DFT results

[rMS-RPBEl] monoclinic Fe₂TeSeS₂ (Pm), at 12 GPa (remark: doubtful: the gap is so narrow that the bands may be crossed or inverted): theoretical minimum direct band gap = 0.434 eV
[AM05] Hf4Zr4Mo3WIr4 (P-43m), +3% biaxial strain in the (001) plane: theoretical band-gap energy = 0.00 eV